Simulation summary

## α-Y2NCl3, sulfur substitutional on chlorine (3-fold site), 1/12 substitution
mBEEF results
remark: doubtful: it includes the strain energy of another functional's geometry
ΔE_sub: 2.9 eV

## NbW3S7Se [P3m1], bromine substitutional on selenium, 1/4 substitution
rev-vdW-DF2 results
ΔE_sub: -0.8 eV

## Y5Si3 [P63/mcm], titanium substitutional on yttrium (15-fold site), 1/20 substitution
r2SCAN meta-GGA results
ΔE_sub: 1.4 eV

## Tl2ZnSnSe4 [I-42m], cadmium substitutional on zinc, 1/4 substitution
r2SCAN meta-GGA results
ΔE_sub: 0.1 eV

## Ba2AgB2O6 [C2/m], C substituting for B, 1 in 6
r2SCAN meta-GGA results
remark: doubtful
ΔE_sub: 1.8 eV

## Mg2Si [Fm-3m], S substituting for Si, 1 in 16
HSE06 hybrid DFT results
remark: doubtful: it includes the strain energy of another functional's geometry
ΔE_sub: -0.7 eV

## AgIn5Te8 [P-42m], chlorine substitutional on tellurium (next to 3 In), 1/16 substitution
SCAN+rVV10 results
remark: doubtful: it includes the strain energy of another functional's geometry
ΔE_sub: -0.2 eV

## Sr3GaSb3 [P21/c], zinc substitutional on gallium (site 1 of 2), 1/8 substitution
r2SCAN meta-GGA results
remark: doubtful
ΔE_sub: 0.2 eV

## RbCaH2F [P4/mmm], potassium substitutional on rubidium, 1/6 substitution
PET-OMat-S (machine-learned potential) results
ΔE_sub: 0.0 eV

## thortveitite (Sc2Si2O7) [C2/m], bromine substitutional on oxygen (site 3 of 3), 1/21 substitution
mBEEF results
remark: doubtful: it includes the strain energy of another functional's geometry
ΔE_sub: 7.1 eV

## CuHf2Bi3 [P-4m2], Sb substituting for Bi (8-fold site), 1 in 12
DFT-LDA results
remark: doubtful: it includes the strain energy of another functional's geometry
ΔE_sub: -0.7 eV

## Heusler ScPd2In [Fm-3m], platinum substitutional on palladium, 1/16 substitution
optB88-vdW results
remark: doubtful: it includes the strain energy of another functional's geometry
ΔE_sub: -0.3 eV